With r²SCAN+D3(BJ), we obtain for Au2InGaTe4 (P1, no. 1) an electron effective mass of 0.36 m_e.
With vdW-DF2, we obtain for ordered Mg0.2Cd0.8S (R3m, no. 160) an electron effective mass of 0.12 m_e.
Calculations on Mo3Ge4Si2 (C222, no. 21) with HSE06 yield an electron effective mass of 0.45 m_e.
With r²SCAN+D3(BJ), we obtain for YCuS2 (P2/m, no. 10) an electron effective mass of 0.44 m_e.
With LDA, we obtain for SnTl2Se2O8 (R-3m, no. 166) an electron effective mass of 0.51 m_e.
With HISS, we obtain for MgHg3SeTe2S (Pm) an electron effective mass of 0.07 m_e.
Calculations on RbAlSe2 (R-3m) with r2SCAN (remark: doubtful: two programs disagree under PBEsol) yield an electron effective mass of 0.36 m_e.
Calculations on RbTlSe (R3m, no. 160) with MGGAC yield an electron effective mass of 0.44 m_e.
Calculations on LiCdPTe4 (I-4, no. 82) with mBJ yield an electron effective mass of 0.94 m_e.
With HSE06, we obtain for Na3SH (Pm-3m, no. 221) an electron effective mass of 0.37 m_e.
Calculations on Cs2PuBr5Cl (Cm, no. 8) with PBEsol (remark: doubtful: the gap is so narrow that the bands may be inverted) yield an electron effective mass of 2.60 m_e.
Calculations on ZnInGaSe3Te (P1, no. 1) with SOGGA yield an electron effective mass of 0.12 m_e.